| Crystal | Space group | Method | E$_{form}$ [eV/atom] |
|---|---|---|---|
| BiInSnGeTe6 | R3 | r²SCAN+rVV10 | -0.23 |
| Zr2GaN | P63/mmc | DFT-r2SCAN | -1.27 |